DFT results

CaLaMnSnO6 in P1, no. 1 was studied in r²SCAN+U (remark: without LO-TO splitting), where its top zone-centre optical mode equals 695 cm^-1.

Within HSE06 + spin-orbit coupling, electrons in the conduction band of C6H5NO7PbS in P-1, no. 2 (remark: The electrons are so heavy that they may hop rather than move in bands, which the calculation assumes) is found to have a highest power factor normalised by the relaxation time at 300 K of 4.7 ×10¹⁰ W/(m K² s), a highest power factor normalised by the relaxation time at 600 K of 4.7 ×10¹⁰ W/(m K² s) and a highest power factor normalised by the relaxation time at 900 K of 4.6 ×10¹⁰ W/(m K² s).